{"formula": "ScZr2", "sg": "I4/mmm", "xc": "optB86b-vdW", "remark": "without LO-TO splitting", "ω_max(Γ) [1/cm]": 159}
{"formula": "tetragonal Ag2 Ba1 Ga1 S4", "sg": "I-42m", "xc": "DFT-HSE06", "density of states N(E) averaged over approximately E_F ± 0.2 eV [states/eV per atom]": 0.339}
{"formula": "orthorhombic C1 Si1 Sn1", "sg": "Imm2", "case": "+1.2% (001) biaxial strain", "xc": "r2SCAN+SOC", "volume [Å3/atom]": 17.4}
{"formula": "pyroxene-type BiGaO3", "case": "+2.4% strain applied along the [001] axis", "xc": "DFT-r2SCAN", "remark": "without LO-TO splitting", "ω_max(Γ) [1/cm]": 736}
{"formula": "rhombohedral Ca2 La1 Nb1 O6", "sg": "R3", "case": "pressure: 16 GPa", "xc": "DFT (LDA)", "theoretical E_g [eV]": 3.76}
{"formula": "monoclinic Ca2 Pb1 Se3 Sr1 Te1", "sg": "Pm", "xc": "r2SCAN-L", "remark": "doubtful", "hole effective mass (harmonic mean over directions) [m_e]": 0.657}
{"formula": "rhombohedral Ga5 N3 P2", "sg": "R-3m", "xc": "optPBE-vdW", "density of states N(E) averaged over approximately E_F ± 0.2 eV [states/eV per atom]": 0.235}
{"formula": "rhombohedral C5 Nb2 Si2 Zr1", "sg": "R3m", "xc": "r2SCAN-L", "E_f [eV atom⁻¹]": -0.01}